Simulation summary

the reaction C2H5* → CH3* + CH2* on Si-terminated ZrSi2(021) (axes c < a < b) by rev-vdW-DF2 => d(C–C) at the saddle point for the bond being cleaved 2.31 Å, TS imaginary mode frequency with a frozen slab (absolute value) 346 cm^-1, Bader charge on the adsorbate in the transition state (net) -1.06 e, ZPE correction to E$_a$,fwd -0.11 eV
reaction CCHCHCHC* → CHCHCHC* + C* on Ni/Si-terminated NiSi(010) (axes b < a < c) by rev-vdW-DF2 => d(C–C) at the saddle point for the bond being cleaved 2.21 Å, TS imaginary mode frequency with a frozen slab (absolute value) 258 cm^-1, Bader charge on the adsorbate in the transition state (net) -3.60 e, ZPE correction to E$_a$,fwd -0.09 eV